Computed values

strontium zirconium iridium oxide (Sr₃ZrIrO₇) [I4mm, #107]
functional: r²SCAN
density of electronic states g(E) within roughly 0.4 eV on either side of the Fermi level: 0.230 states/eV per atom
spin polarisation of the electronic states near the Fermi level: -44.39 %
maximum spin magnetic moment on a single atom: 0.474 μ_B